r2SCAN+U+rVV10 run on MnGeTeO6 [P21/c] finished: magnetic moment = 0.00 Bohr magnetons per atom